Formula	Case	Theory	Shortest nonbonded distance from adsorbate C to surface Se [Å]
pyridine adsorbed on a free monolayer of MoSe2	molecularly adsorbed at 0.66 per nm²	r2SCAN+rVV10	3.47